When ScInS3 (space group Cmc21) is calculated with the study of doping limits (r²SCAN+rVV10, against HSE06's band edges), the E_C − E_F at the n-type doping limit is 0.17 eV.

When MgZnSe2 (space group Pmn21) is calculated with HSEsol, the E_f is -1.12 eV atom⁻¹.

We ran HSE06, as a correction to r²SCAN on the (21-34) surface of Sc3AlO6 (space group R-3) and found that its E_vac − E_C (HSE06) is 0.71 eV and its ionisation energy (IE) of the most stable crystal face calculated with HSE06 is 7.02 eV.

We ran r²SCAN+rVV10 on the (001) surface of HgAu₂GeTe₂Se₂ (space group C2) (remark: about 0.3 eV more on a face of like energy) and found that its EA (semi-local DFT) is 4.20 eV and its ionisation potential from a semi-local functional is 5.33 eV.